DFT (PBEsol) gives TiTaAl in No. 194 an average volume per atom of 16 Å3/atom. rVV10 predicts that C8H4As2 in No. 14 (pressure: 4 GPa) (remark: doubtful: the cell isn't fully relaxed) has a CBM effective mass of 0.58 m_e. DFT (r2SCAN) predicts that Ru3Ge in No. 225 (at the lattice parameters of Fe3Ge) has a magnetization M of 0.4 μ_B/atom. HSE06+D3 gives Ge4H6Cl10Si4 in No. 2 an average volume per atom of 25 Å3/atom. hybrid DFT (HSE06) predicts that HfAuSi2 in No. 129 (remark: doubtful: the k-mesh, or the interpolation on it, may be too coarse) has a D(E) averaged from about 0.2 eV below to about 0.2 eV above E_F of 0.367 states/eV per atom. PET-OMat-S (machine-learned potential) gives In4Co in No. 72 (remark: without LO-TO splitting) a highest Γ-point phonon frequency of 217 cm^-1. DFT (PBEsol) predicts that InGa2 in No. 139 (uniaxially strained by +3% along [100]) (remark: doubtful: the k-mesh, or the interpolation on it, may be too coarse) has a D(E) averaged from about 0.2 eV below to about 0.2 eV above E_F of 0.392 states/eV per atom, an avg. Fermi velocity v_F of 12.16 10⁵ m/s, a strain energy of 2.216 meV/atom and a uniaxial tensile stress (negative in compression) of 0.682 GPa. PET-OMat-S (machine-learned potential) predicts that PtNi3S6 in No. 148 (R-3 configuration, 12% heteroatomic pairs) has a formation energy from the elements of -0.3 eV per atom. DFT (PBEsol) gives HfTaMn2 in No. 225 a magnetization M of 0.1 μ_B/atom. r²SCAN+SOC predicts that Ga2Al5As4Bi3 in No. 160 has a formation energy from the elements of -0.3 eV per atom. DFT (PBEsol) predicts that C4Si in R3m (-1.2% uniaxial strain along [0001]) has a computed bandgap energy of 1.2 eV. vdW-DF2 gives W3Si5C8 in No. 156 (remark: doubtful: it includes the strain energy of another functional's geometry) a formation energy from the elements of 0.1 eV per atom.